BEEF-vdW predicts that hcp gallium (P63/mmc) has a (ρλ)_ab of 6.364 10⁻¹⁶ Ω m² and a c-axis resistivity scaling figure of merit (ρ0λ) of 5.532 10⁻¹⁶ Ω m². DFT (r2SCAN) predicts that hexagonal LuPtP (P-6m2) has a (ρλ)_ab of 17.70 10⁻¹⁶ Ω m² and a c-axis resistivity scaling figure of merit (ρ0λ) of 14.21 10⁻¹⁶ Ω m². DFT-PBEsol predicts that SrAg2PtGe (I4mm) has a (ρλ)_ab of 15.54 10⁻¹⁶ Ω m², a c-axis resistivity scaling figure of merit (ρ0λ) of 11.84 10⁻¹⁶ Ω m², a ν_VRH of 0.356, a longitudinal wave speed cL in a polycrystal of 3.617 km s⁻¹, a transverse elastic wave velocity in the polycrystal of 1.710 km s⁻¹ and a Debye temperature from elastic wave velocities of 209.1 K. DFT (r2SCAN) gives tetragonal ZrPdCu (I4mm) a (ρλ)_ab of 13.32 10⁻¹⁶ Ω m² and a c-axis resistivity scaling figure of merit (ρ0λ) of 17.38 10⁻¹⁶ Ω m². DFT-PBEsol predicts that tetragonal LaTi2Ir2 (I4/mmm) has a (ρλ)_ab of 11.99 10⁻¹⁶ Ω m², a c-axis resistivity scaling figure of merit (ρ0λ) of 19.28 10⁻¹⁶ Ω m², a ν_VRH of 0.394, a longitudinal wave speed cL in a polycrystal of 4.265 km s⁻¹, a transverse elastic wave velocity in the polycrystal of 1.782 km s⁻¹ and a Debye temperature from elastic wave velocities of 222.9 K. DFT-PBEsol predicts that tetragonal NbCu2Pt (P4/mmm) (on the lattice of NbRu2Pt) has a (ρλ)_ab of 6.002 10⁻¹⁶ Ω m² and a c-axis resistivity scaling figure of merit (ρ0λ) of 9.681 10⁻¹⁶ Ω m². DFT-PBEsol predicts that trigonal LaYCu2Si2 (P-3m1) has a (ρλ)_ab of 23.72 10⁻¹⁶ Ω m², a c-axis resistivity scaling figure of merit (ρ0λ) of 40.48 10⁻¹⁶ Ω m², a ν_VRH of 0.249, a longitudinal wave speed cL in a polycrystal of 5.439 km s⁻¹, a transverse elastic wave velocity in the polycrystal of 3.144 km s⁻¹ and a Debye temperature from elastic wave velocities of 387.6 K. DFT-PBEsol gives rhombohedral ordered Ba0.5Ca0.5 (R-3m) a (ρλ)_ab of 20.75 10⁻¹⁶ Ω m² and a c-axis resistivity scaling figure of merit (ρ0λ) of 25.69 10⁻¹⁶ Ω m².